First-principles data

ZrSrO2S (P4mm, tetragonal) was studied in HSE06 hybrid DFT, where its calculated band gap equals 4.20 eV.
Within HSE06 hybrid DFT, GaAlB2N4 (Amm2) (+1.6% biaxial strain in the (001) plane) is found to have a calculated band gap of 4.35 eV.